Calculated properties

W_Nb in B-Nb2O5 (growth conditions chosen to minimise the dopant's formation energy, chemical potentials of -0.05 eV (W) and -2.13 eV (Nb) referenced to the elements) was studied in r2SCAN with HSE06 band edges (remark: not checked against measurements), where its defect formation energy ΔH_D,q (q = +1, E_F = E_V) equals -3.07 eV and its formation energy (E_F = E_g/2) equals -1.04 eV.